{"formula": "La2IrPt3Si4", "sg": "P-4m2, tetragonal", "xc": "r²SCAN", "N(EF) with SOC [per eV per atom]": 0.50, "cohesion energy calculated with SO coupling [eV per atom]": 5.97}
{"formula": "Rh3Zn2Sn", "sg": "P-3m1", "xc": "r²SCAN", "N(EF) with SOC [per eV per atom]": 0.23}
{"formula": "MnSb2O6", "sg": "C2/m, monoclinic", "xc": "r2SCAN+U", "N(EF) with SOC [per eV per atom]": 0.12}
{"formula": "CuAuIn", "sg": "Imma, orthorhombic", "xc": "r²SCAN", "N(EF) with SOC [per eV per atom]": 0.28}
{"formula": "Sc5Sb4As", "sg": "I4/mmm, tetragonal", "xc": "r²SCAN", "N(EF) with SOC [per eV per atom]": 0.13}
{"formula": "Mg6RhPt", "sg": "I4/mmm, tetragonal", "xc": "r²SCAN", "N(EF) with SOC [per eV per atom]": 0.33, "cohesion energy calculated with SO coupling [eV per atom]": 2.98}
{"formula": "YIrSn", "sg": "Pnma, orthorhombic", "xc": "r²SCAN", "N(EF) with SOC [per eV per atom]": 0.46}
{"formula": "Lu2SnCl2", "sg": "P-3m1, trigonal", "xc": "r2SCAN+rVV10", "N(EF) with SOC [per eV per atom]": 0.16}
{"formula": "Hf3Co", "sg": "Imm2, orthorhombic", "xc": "r²SCAN", "N(EF) with SOC [per eV per atom]": 0.81, "cohesion energy calculated with SO coupling [eV per atom]": 5.77}
{"formula": "Ta4C3", "sg": "R3m, rhombohedral", "xc": "r²SCAN", "N(EF) with SOC [per eV per atom]": 0.18, "cohesion energy calculated with SO coupling [eV per atom]": 8.22}
{"formula": "Ta4MnFe3", "sg": "P4/mmm", "xc": "r²SCAN", "N(EF) with SOC [per eV per atom]": 0.50, "cohesion energy calculated with SO coupling [eV per atom]": 5.97}
{"formula": "Ti6CoIr5", "sg": "Cmmm, orthorhombic", "xc": "r²SCAN", "N(EF) with SOC [per eV per atom]": 0.78, "cohesion energy calculated with SO coupling [eV per atom]": 6.22}